Computed values

Within r²SCAN, Ag5Au3CuSn2 in Cm (remark: doubtful: the cell and its end members may not have kept one structure) is found to have an Au8CuSn2–Ag8CuSn2 mixing energy (C2/m endmembers as reference) of 2.306 meV per atom.

Within HSE, monoclinic AgAu7CuSn2 in Cm (remark: doubtful: the cell and its end members may not have kept one structure) is found to have an Au8CuSn2–Ag8CuSn2 mixing energy (C2/m endmembers as reference) of -12.12 meV per atom.